## 4H-SiC (space group P63mc), Mg on Si's site, 4H polytype, charge -1, spin 1/2, on the quasi-cubic site of Si, about Cs symmetry, nucleus: C with 4 Si at 1.87 to 1.90 Å, 6.4 Å from the atom with the most spin, mean of 2 alike
DD-PBE0 on HSE06 geometries results
isotropic ¹³C hyperfine coupling a: 1.96 MHz
axial ¹³C hyperfine coupling b (A∥ = a + 2b): 2.97 MHz
net spin on the atom (in its Voronoi cell): 0.025 electrons

## C (space group Fd-3m), Se on C's site, charge +1, spin 1/2, about Cs symmetry, nucleus: C with 4 C at 1.54 to 1.57 Å, 2.95 Å from the atom with the most spin, mean of 2 alike
r²SCAN on HSE06 geometries results
remark: in a test radical the isotropic part was over 25% off the all-electron value
isotropic ¹³C hyperfine coupling a: 41.1 MHz
axial ¹³C hyperfine coupling b (A∥ = a + 2b): 1.00 MHz